1. ReVW₂S₈ (Pmm2), neutral Sᵢ, 24-atom cell: HSE06+D3(BJ) (remark: doubtful: the cells may differ in a second way, such as a distortion that only some of them made, so their differences needn't come from the stated change) calculated max. energy gap near EF 0.411 eV, calculated energy of the lowest unoccupied state relative to the highest occupied state 0.411 eV
2. NbGdO₄(001) surface (P2/c), 10.6 Å film: HSE06 total magnetic moment per atom 1.17 Bohr magnetons per atom
3. FeBi2F8 (C2/m): r²SCAN+rVV10 volume 14.3 Å³ per atom
4. AlV₃ (P4/mmm), Ti_V (9-fold site), 1 in 24: PBEsol DOS within ~0.4 eV of EF 0.855 states/eV per atom
5. TaZn7 (Fm-3m), neutral O interstitial, 32-atom cell, Ta-rich: PBEsol (remark: doubtful) formation energy -0.05 eV
6. GaCuSTe (Cc): MACE-MPA-0 (machine-learned potential) Voigt–Reuss–Hill shear modulus 23.60 GPa, Hill Young's modulus EH 61.85 GPa, Poisson's ratio νH in the Hill approximation 0.311, polycrystalline longitudinal sound velocity 4.070 km s⁻¹, polycrystalline transverse sound velocity 2.134 km s⁻¹, elastic-constant Debye temperature TD 248.2 K
7. RhTa(001) surface (P2/m), 18.1 Å film: TM calculated band gap 0.00 eV; vs experiment: bulk RhTa (phase not stated): band gap = 0 eV (a metal, no gap)
8. VZrSe₄ (P2₁), neutral v_V, 24-atom cell: PBEsol+DMFT largest long-lived d-shell local moment in the paramagnetic state 1.010 μB, max. d-shell μ_inst 2.023 μB
9. Ga₂PtLa, (001)-oriented film, about 9 Å thick (on the ordered crystal's own axes), with Sn for the outermost Ga: r²SCAN work function Φ 4.25 eV
10. Zr6PdIn (Pm-3), neutral Pd vacancy, 32-atom cell: MS-PBEl DOS within ~0.4 eV of EF 1.071 states/eV per atom
11. CdZn4SeTe4 (Cm), Sb substituting for Cd, 1 in 5: LDA (remark: doubtful: it includes the strain energy of another functional's geometry) substitution energy 2.50 eV
12. In₂Ti₆N(10-10) surface (P-3m1), 5.1 Å film: PBEsol surface energy per unit area 1.76 J/m^2